Calculated properties

formula & space group & functional & result \\
\hline
orthorhombic YAlC & Cmcm, #63 & r2SCAN+rVV10 & shear modulus μ 76.8 GPa; Young modulus 187 GPa; Poisson ratio 0.21; mass density 4.35 g/cm³; bulk modulus 105 GPa; universal anisotropy index (5G_V/G$_R$ + K$_V$/K$_R$ − 6) 1.5 \\
orthorhombic Ca$_4$Ni$_3$Zn & Pmm2, #25 & r2SCAN & spectral extent of optical hyperbolicity 0.00 eV; average interband ε₂ between 800 and 2500 nm 32 \\
orthorhombic KSrI$_2$Br & Cmcm, #63 & r2SCAN+rVV10 & energy separation ΔE to the next valence band 0.10 eV \\
monoclinic TlAgScBr$_6$ & C2, #5 & r2SCAN+rVV10 & size of the spin moment per silver atom with spin-orbit interaction included 0.25 μB \\
RaLa2CoS5 & I4/mcm & r2SCAN & average electron effective mass 3.70 m_0 \\
monoclinic Na$_4$CdZnSi$_4$O$_{12}$ & C2, #5 & r2SCAN & hole effective mass along a 4.6 m_0; hole effective mass along the b axis 5.0 m_0; hole effective mass perpendicular to the ab plane 22 m_0 \\
tetragonal Sr$_2$PtAu$_3$Ge$_4$ & P-4m2, #115 & r2SCAN & C$_{abs}$/V of a small sphere in water (400–700 nm) 26 μm²/μm³; C$_{abs}$/V of a small sphere in water (700–1350 nm) 5.7 μm²/μm³ \\
orthorhombic Rb$_2$AgNbS$_4$ & Fddd, #70 & r2SCAN+rVV10 & electric field gradient V$_{zz}$ at Nb -1.74 ×10²¹ V/m²; quadrupole asymmetry parameter for niobium 0.40; magnitude of the Nb quadrupole coupling constant 13.5 MHz; highest ν$_{NQR}$(Nb) 2.21 MHz; electric field gradient V$_{zz}$ at S 4.76 ×10²¹ V/m²; quadrupole asymmetry parameter for sulfur 0.36 \\